{"formula": "silver manganese indium telluride (AgMnIn₂Te₄)", "sg": "Fmm2, #42", "xc": "r2SCAN+rVV10", "manganese site moment [μ_B]": 4.33}
{"formula": "C28H12F4I2N2", "sg": "P-1", "xc": "r2SCAN+rVV10", "Bader partial charge averaged over C sites [e]": 0.14, "Bader partial charge averaged over H sites [e]": 0.07, "Bader partial charge averaged over N sites [e]": -1.32, "Bader partial charge averaged over I sites [e]": 0.29, "Bader partial charge averaged over F sites [e]": -0.68}
{"formula": "Sc-Ru-Ga compound ScRu₃Ga₂", "sg": "P-3m1, #164", "xc": "r²SCAN", "3d-projected local density of states at the Fermi level per eV per scandium atom": 0.15, "4d-projected local density of states at the Fermi level per eV per ruthenium atom": 1.11, "4s-projected local density of states at the Fermi level per eV per gallium atom": 0.028, "4p-projected local density of states at the Fermi level per eV per gallium atom": 0.22}
{"formula": "Sc2ZrMoO8", "sg": "Cmmm", "xc": "r²SCAN", "electric field gradient Vzz at Sc [×10²¹ V/m²]": -2.71, "ηQ(Sc)": 0.88, "magnitude of the Sc quadrupole coupling constant [MHz]": 14.4, "highest NQR transition frequency for Sc [MHz]": 2.83, "electric field gradient Vzz at Zr [×10²¹ V/m²]": -15.8, "ηQ(Zr)": 0.85}